| Formula | Symmetry | Case | Functional | Remark | Isotropic component of the ¹⁷⁷Hf hyperfine tensor [MHz] | Dipolar ¹⁷⁷Hf hyperfine coupling constant T (A∥ = a_iso + 2T) [MHz] |
|---|---|---|---|---|---|---|
| monoclinic HfO2 | P21/c | Al on Hf's site next to W on Hf's site, charge -1, spin 1, about C1 symmetry, nucleus: Hf with 7 O at 2.03 to 2.27 Å, 3.3 Å from the atom with the most spin | PBEsol on HSE06 geometries | hardly checked against measurements for such a metal; the isotropic part lacks core polarization | 5.57 | 0.24 |